Calculated properties

* an isolated pair of neutral N and Br atoms, lowest electronic state found, head-on collision, by centre-of-mass energy: scalar-relativistic CCSD(T) (remark: not checked against measurements) minimum approach distance at an energy of 1 eV 1.408 angstrom, minimum approach distance at an energy of 3 eV 1.341 angstrom, minimum approach distance at an energy of 10 eV 1.209 angstrom, minimum approach distance at an energy of 30 eV 1.042 angstrom, minimum approach distance at an energy of 100 eV 0.825 angstrom, minimum approach distance at an energy of 300 eV 0.604 angstrom
* an isolated pair of neutral Sc and Cs atoms, lowest electronic state found, head-on collision, by centre-of-mass energy: scalar-relativistic r2SCAN (remark: not checked against measurements) minimum approach distance at an energy of 1 eV 2.400 angstrom, minimum approach distance at an energy of 3 eV 2.148 angstrom, minimum approach distance at an energy of 10 eV 1.828 angstrom, minimum approach distance at an energy of 30 eV 1.514 angstrom, minimum approach distance at an energy of 100 eV 1.166 angstrom, minimum approach distance at an energy of 300 eV 0.879 angstrom
* isolated neutral P–S atom pair, lowest electronic state found, head-on collision, by centre-of-mass energy: scalar-relativistic Hartree-Fock (remark: not checked against measurements) minimum approach distance at an energy of 1 eV 1.571 angstrom, minimum approach distance at an energy of 3 eV 1.505 angstrom, minimum approach distance at an energy of 10 eV 1.368 angstrom, minimum approach distance at an energy of 30 eV 1.182 angstrom, minimum approach distance at an energy of 100 eV 0.909 angstrom, minimum approach distance at an energy of 300 eV 0.641 angstrom
* isolated neutral Sb–Pb atom pair, lowest electronic state found, head-on collision, by centre-of-mass energy: scalar-relativistic LDA (remark: not checked against measurements) minimum approach distance at an energy of 300 eV 1.040 angstrom, minimum approach distance at an energy of 1000 eV 0.780 angstrom, minimum approach distance at an energy of 3000 eV 0.573 angstrom
* an isolated pair of neutral Ge and Bi atoms, lowest electronic state found, head-on collision, by centre-of-mass energy: scalar-relativistic LDA (remark: not checked against measurements; lacks spin-orbit coupling, which matters here) minimum approach distance at an energy of 1 eV 1.863 angstrom, minimum approach distance at an energy of 3 eV 1.792 angstrom, minimum approach distance at an energy of 10 eV 1.639 angstrom, minimum approach distance at an energy of 30 eV 1.432 angstrom, minimum approach distance at an energy of 100 eV 1.170 angstrom
* isolated neutral V–W atom pair, lowest electronic state found, head-on collision, by centre-of-mass energy: scalar-relativistic ωB97M-V (remark: not checked against measurements; lacks spin-orbit coupling, which matters here) minimum approach distance at an energy of 1 eV 1.620 angstrom, minimum approach distance at an energy of 3 eV 1.538 angstrom, minimum approach distance at an energy of 10 eV 1.404 angstrom, minimum approach distance at an energy of 30 eV 1.246 angstrom, minimum approach distance at an energy of 100 eV 1.036 angstrom
* an isolated pair of neutral Li and Rh atoms, lowest electronic state found, head-on collision, by centre-of-mass energy: scalar-relativistic MP2 (remark: not checked against measurements) minimum approach distance at an energy of 1 eV 1.419 angstrom, minimum approach distance at an energy of 3 eV 1.304 angstrom, minimum approach distance at an energy of 10 eV 1.124 angstrom, minimum approach distance at an energy of 30 eV 0.928 angstrom, minimum approach distance at an energy of 100 eV 0.695 angstrom, minimum approach distance at an energy of 300 eV 0.4968 angstrom
* isolated neutral As–Zr atom pair, lowest electronic state found, head-on collision, by centre-of-mass energy: scalar-relativistic Hartree-Fock (remark: not checked against measurements) minimum approach distance at an energy of 1 eV 2.043 angstrom, minimum approach distance at an energy of 3 eV 1.906 angstrom, minimum approach distance at an energy of 10 eV 1.679 angstrom, minimum approach distance at an energy of 30 eV 1.421 angstrom, minimum approach distance at an energy of 100 eV 1.122 angstrom, minimum approach distance at an energy of 300 eV 0.857 angstrom
* isolated neutral Ca–W atom pair, lowest electronic state found, head-on collision, by centre-of-mass energy: scalar-relativistic CCSD(T) (remark: not checked against measurements; lacks spin-orbit coupling, which matters here; less sure, as one determinant describes the pair poorly) minimum approach distance at an energy of 3 eV 1.914 angstrom
* isolated neutral B–Ge atom pair, lowest electronic state found, head-on collision, by centre-of-mass energy: scalar-relativistic r2SCAN (remark: not checked against measurements) minimum approach distance at an energy of 1000 eV 0.3387 angstrom, minimum approach distance at an energy of 3000 eV 0.2055 angstrom
* an isolated pair of neutral Mg and Ag atoms, lowest electronic state found, head-on collision, by centre-of-mass energy: scalar-relativistic LDA (remark: not checked against measurements) minimum approach distance at an energy of 1 eV 1.864 angstrom, minimum approach distance at an energy of 3 eV 1.723 angstrom, minimum approach distance at an energy of 10 eV 1.493 angstrom, minimum approach distance at an energy of 30 eV 1.253 angstrom, minimum approach distance at an energy of 100 eV 0.991 angstrom, minimum approach distance at an energy of 300 eV 0.745 angstrom
* isolated neutral Li–Zr atom pair, lowest electronic state found, head-on collision, by centre-of-mass energy: scalar-relativistic ωB97M-V (remark: not checked against measurements) minimum approach distance at an energy of 1 eV 1.875 angstrom, minimum approach distance at an energy of 3 eV 1.576 angstrom, minimum approach distance at an energy of 10 eV 1.258 angstrom, minimum approach distance at an energy of 30 eV 1.000 angstrom, minimum approach distance at an energy of 100 eV 0.719 angstrom, minimum approach distance at an energy of 300 eV 0.500 angstrom
* isolated neutral Sr–Rh atom pair, lowest electronic state found, head-on collision, by centre-of-mass energy: scalar-relativistic r2SCAN (remark: not checked against measurements) minimum approach distance at an energy of 1000 eV 0.665 angstrom, minimum approach distance at an energy of 3000 eV 0.4721 angstrom
* isolated neutral N–Sc atom pair, lowest electronic state found, head-on collision, by centre-of-mass energy: scalar-relativistic ωB97M-V (remark: not checked against measurements; the basis may hold a barely bound electron too tightly) minimum approach distance at an energy of 300 eV 0.544 angstrom
* isolated neutral Cl–Zn atom pair, lowest electronic state found, head-on collision, by centre-of-mass energy: scalar-relativistic LDA (remark: not checked against measurements) minimum approach distance at an energy of 1 eV 1.615 angstrom, minimum approach distance at an energy of 3 eV 1.539 angstrom, minimum approach distance at an energy of 10 eV 1.384 angstrom, minimum approach distance at an energy of 30 eV 1.180 angstrom, minimum approach distance at an energy of 100 eV 0.915 angstrom, minimum approach distance at an energy of 300 eV 0.699 angstrom
* an isolated pair of neutral Ne and Sr atoms, lowest electronic state found, head-on collision, by centre-of-mass energy: scalar-relativistic Hartree-Fock (remark: not checked against measurements) minimum approach distance at an energy of 1000 eV 0.4618 angstrom, minimum approach distance at an energy of 3000 eV 0.3012 angstrom
* isolated neutral Mo–Re atom pair, lowest electronic state found, head-on collision, by centre-of-mass energy: scalar-relativistic MP2 (remark: not checked against measurements; lacks spin-orbit coupling, which matters here; far from CCSD(T), as second order isn't enough) minimum approach distance at an energy of 1 eV 1.560 angstrom, minimum approach distance at an energy of 3 eV 1.537 angstrom, minimum approach distance at an energy of 10 eV 1.470 angstrom, minimum approach distance at an energy of 30 eV 1.345 angstrom
* an isolated pair of neutral Ni and Tl atoms, lowest electronic state found, head-on collision, by centre-of-mass energy: scalar-relativistic MP2 (remark: not checked against measurements; lacks spin-orbit coupling, which matters here; less sure, as one determinant describes the pair poorly; far from CCSD(T), as second order isn't enough) minimum approach distance at an energy of 10 eV 1.589 angstrom
* isolated neutral B–In atom pair, lowest electronic state found, head-on collision, by centre-of-mass energy: scalar-relativistic PBE0 (remark: not checked against measurements) minimum approach distance at an energy of 1 eV 1.669 angstrom, minimum approach distance at an energy of 3 eV 1.559 angstrom, minimum approach distance at an energy of 10 eV 1.348 angstrom, minimum approach distance at an energy of 30 eV 1.094 angstrom, minimum approach distance at an energy of 100 eV 0.820 angstrom, minimum approach distance at an energy of 300 eV 0.608 angstrom
* isolated neutral Ar–W atom pair, lowest electronic state found, head-on collision, by centre-of-mass energy: scalar-relativistic ωB97M-V (remark: not checked against measurements; lacks spin-orbit coupling, which matters here) minimum approach distance at an energy of 1 eV 2.265 angstrom, minimum approach distance at an energy of 3 eV 1.951 angstrom, minimum approach distance at an energy of 10 eV 1.656 angstrom, minimum approach distance at an energy of 30 eV 1.384 angstrom, minimum approach distance at an energy of 100 eV 1.084 angstrom
* isolated neutral Sc–Zr atom pair, lowest electronic state found, head-on collision, by centre-of-mass energy: scalar-relativistic MP2 (remark: not checked against measurements) minimum approach distance at an energy of 30 eV 1.310 angstrom, minimum approach distance at an energy of 100 eV 1.046 angstrom, minimum approach distance at an energy of 300 eV 0.810 angstrom, minimum approach distance at an energy of 1000 eV 0.569 angstrom
* an isolated pair of neutral Ar and Rb atoms, lowest electronic state found, head-on collision, by centre-of-mass energy: scalar-relativistic Hartree-Fock (remark: not checked against measurements) minimum approach distance at an energy of 1 eV 2.590 angstrom, minimum approach distance at an energy of 3 eV 2.241 angstrom, minimum approach distance at an energy of 10 eV 1.862 angstrom, minimum approach distance at an energy of 30 eV 1.500 angstrom, minimum approach distance at an energy of 100 eV 1.103 angstrom, minimum approach distance at an energy of 300 eV 0.809 angstrom
* isolated neutral Mo–Tl atom pair, lowest electronic state found, head-on collision, by centre-of-mass energy: scalar-relativistic LDA (remark: not checked against measurements; lacks spin-orbit coupling, which matters here) minimum approach distance at an energy of 1 eV 2.120 angstrom, minimum approach distance at an energy of 3 eV 2.003 angstrom, minimum approach distance at an energy of 10 eV 1.780 angstrom, minimum approach distance at an energy of 30 eV 1.537 angstrom, minimum approach distance at an energy of 100 eV 1.240 angstrom
* isolated neutral Y–Sb atom pair, lowest electronic state found, head-on collision, by centre-of-mass energy: scalar-relativistic Hartree-Fock (remark: not checked against measurements) minimum approach distance at an energy of 1 eV 2.317 angstrom, minimum approach distance at an energy of 3 eV 2.152 angstrom, minimum approach distance at an energy of 10 eV 1.883 angstrom, minimum approach distance at an energy of 30 eV 1.579 angstrom, minimum approach distance at an energy of 100 eV 1.242 angstrom, minimum approach distance at an energy of 300 eV 0.954 angstrom